Calculated properties

r²SCAN predicts that Ta2NbPd8 in C2/m has a Ta 5d projected DOS at the Fermi level (states/eV per Ta atom) of 1.04, a Nb 4d projected DOS at the Fermi level (states/eV per Nb atom) of 1.21 and a Pd 4d projected DOS at the Fermi level (states/eV per Pd atom) of 0.25.
r²SCAN predicts that La₃RuAu₂ in Cmmm has an interband imaginary permittivity ε″ at 0.5 eV of 85, an interband imaginary permittivity ε″ at 0.75 eV of 45, an interband imaginary permittivity ε″ at 1 eV of 23, an interband imaginary permittivity ε″ at 1.25 eV of 18, an interband imaginary permittivity ε″ at 1.5 eV of 19 and an interband imaginary permittivity ε″ at 2 eV of 21.
r²SCAN shifted to the HSE06 gap gives 33R-SiC in R3m a n_∞ of 2.50, an electronic part of the relative permittivity (ε_el) of 6.24, a real part of the complex refractive index at 589 nm of 2.57, a birefringence Δn at long wavelengths of 0.035, a birefringence Δn at 589 nm of 0.043 and a ν_d of 31. Experimentally, SiC (3C, F-43m) has an electronic permittivity of 6.38 (infrared transmission). Experimentally, SiC (α (4H or 6H)) has a size of the birefringence of 0.043 (single crystal, at 589 nm). Experimentally, SiC (α, P63mc) has a refractive index of 2.63.
r²SCAN predicts that Bi(SO₃)F in P2₁/m has an electron effective mass m* of 0.91 m_0.